At the rev-vdW-DF2 level, Pt(CH3)3Cp adsorbed on Si-terminated PtSi(011) (axes b < a < c) precovered with 17.7 Pt per nm² (1.58 nm² cell) shows a d_min(Pt_ads-Pt_surf) of 2.81 Å, a smallest bond length between C of the adsorbate and Pt of the surface of 2.15 Å, a r_max(Pt–C), adsorbate-internal bonds of 2.35 Å and a longest C-C bond length in the adsorbate of 1.49 Å.

According to rev-vdW-DF2, the elementary step Si2H6* → SiH3SiH2* + H* on CoSi(100) (Co/Si termination, Si precoverage 13.7 nm⁻²) (slab cell with a surface area of 1.17 nm²) (remark: this method missed its lab check on clean surfaces' barriers; it binds differently on the clean surface) has a difference in gas-referenced transition-state energy between the covered and clean surfaces (covered − clean) of 2.14 eV.

According to r2SCAN+rVV10, a shorted capacitor of wurtzite ZnO (0001) between Hf-ended HfN(111) electrodes (8 cation planes thick, rock-salt HfN strained to fit the film, single domain, at the interface that the polarization points away from) (remark: not checked against measurements; an interface reacted) has a distance between the film's outermost cation plane and the first electrode plane of 3.99 Å, a Δz_buckling (first electrode layer) of 0.00 Å, a σ_Bader (electrode half next to the interface) of 14.84 e/nm², an average atoms-in-molecules (AIM) charge q(O) of the film's outermost oxygen of -1.33 e and a max. height of film O above the film's terminating cation layer of 3.04 Å.

At the HSE06 on r2SCAN geometries level, AlP (F-43m) with Cd replacing 3.12% of the Al atoms (7.6×10²⁰ cm⁻³) (neutral dopants in a periodic supercell, undoped r2SCAN lattice parameters, without SOC) (remark: not checked against measurements; the mass is rough, as the band is strongly mixed) shows a v_doped/v_undoped (band velocity at the Fermi surface, supercell folding corrected) of 0.95.

According to r2SCAN, a complex of Mg replacing Ga and an As vacancy in zinc blende AsGa in F-43m, cubic (defect charge of -2) (remark: such values missed their lab check; one k-point can split like atoms by about 0.3 eV) has an initial-state As 3d core-level binding-energy shift relative to the perfect crystal (single atom 4.8 Å from the defect center, lower value of the 2 inequivalent sites at that distance) of -0.42 eV and an As 3d BE shift vs. defect-free bulk in the initial-state approximation (single atom 4.8 Å from the defect centre, higher-valued of 2 environments at this distance) of -0.35 eV.

At the rev-vdW-DF2 level, an ordered monolayer of the alcohol C10H5F17O (R-OH → RO* + ½ H2, R = 1H,1H,2H,2H-perfluorodecyl) on bare Ta(110) (2.61 molecules per nm², 1 per cell) shows a number of gauche dihedrals in the tail chains of 0 per cell, an average number of bonds to the surface of 3 per molecule and an average O–Ta bond length (molecule–surface) of 2.23 Å.

According to DD-PBE0 on HSE06 geometries, a complex of Mg replacing Al and Zr replacing Al in wurtzite AlN in P63mc, hexagonal (charge +1, spin 1/2, about Cs symmetry, nucleus: Zr with 5 N at 2.03 to 2.91 Å, part of the defect, 5.03 Å from the atom with the most spin) (remark: the isotropic part is numerically unsure by about 3 MHz; rough, as it's sensitive to the k-mesh; the isotropic part lacks core polarization) has a ⁹¹Zr Fermi contact term A_iso of -4.57 MHz.

According to harmonic transition-state theory on RPBE//rev-vdW-DF2, the reaction Ru(Me-amd)2(CO)2* → Ru(Me-amd)2(CO)* + CO* on Ru(0001) precovered with 23.9 B per nm² (1.59 nm² cell, Me-amd: N,N'-dimethylacetamidinate) (remark: the barrier may be too high, as the path starts above the reactants' lowest state; the surface itself rearranges; the search may have missed a lower arrangement of the layer; may be too fast, as any rise to the separated fragments isn't counted) has a log10 γ at 300 °C, γ = reaction probability per gas-surface collision of -37.8.